First-principles data

Ti4AsSb2Bi (#10), on the lattice of Sc4AsSb2Bi by hybrid DFT (HSE06) => computed band-gap energy 0.00 eV
In3Ru (#136), +3% biaxial strain in the (110) plane, other dimensions held by hybrid DFT (HSE06) => mean nearest-neighbor separation 2.713 angstrom, min. Ru–1NN distance 2.655 angstrom, d_max from Ru to its first coordination shell 3.197 angstrom
HfSnS4 (C2/m) by HSE06+D3 => min. Sn–1NN distance 2.538 angstrom, d_max from Sn to its first coordination shell 2.597 angstrom
MnScBr5 (#15) by DFT (r2SCAN) => hole eff. mass (directional harmonic avg.) 1.066 m_0, maximum spin magnetic moment on a single atom 4.487 μ_B